Computed values

Calculations on orthorhombic CuGeO3 (space group Pmma, No. 51) with r2SCAN+rVV10 yield a net magnetic moment μ of 0.0 μB/atom.
Calculations on intermetallic TaNi5 (space group C2/m, No. 12) with r2SCAN+rVV10 yield a net magnetic moment μ of 0.0 μB/atom.
With r2SCAN, we obtain for intermetallic ThCu5In (space group Pnma, No. 62) a net magnetic moment μ of 0.0 μB/atom.
Calculations on Cu8Ge8O7N8S (space group Cm, No. 8) with r2SCANh yield a net magnetic moment μ of 0.0 μB/atom.
Calculations on MgPd7Si2 (magnesium palladium silicide) (space group I4/mmm, No. 139) with r2SCAN yield a net magnetic moment μ of 0.0 μB/atom.
Calculations on Ca7YCo2O12 (calcium yttrium cobalt oxide) (space group R3, No. 146) with r2SCAN+U (remark: the magnetic order is undecided) yield a net magnetic moment μ of 0.0 μB/atom.
Calculations on AlB2-type BaGa2 (space group P6/mmm) with r2SCAN+rVV10 yield a net magnetic moment μ of 0.0 μB/atom.
With HSE06, we obtain for In10Sn2O19 (space group Cmc21) a net magnetic moment μ of 0.0 μB/atom.
Calculations on PdCuGe24Si32P6 (space group P1, No. 1) with r2SCAN (remark: the magnetic order is undecided) yield a net magnetic moment μ of 0.0 μB/atom.
Calculations on LuZr26O54 (lutetium zirconium oxide) (space group Fm-3m, No. 225) with r2SCAN yield a net magnetic moment μ of 0.0 μB/atom.
Calculations on Ba5Yb8Zn4O21 (barium ytterbium zinc oxide) (space group I4/m, No. 87) with HSE06 (remark: the magnetic order is undecided) yield a net magnetic moment μ of 0.0 μB/atom.
Calculations on Th2Fe2Ge2N (space group C2/m) with r2SCAN yield a net magnetic moment μ of 0.7 μB/atom.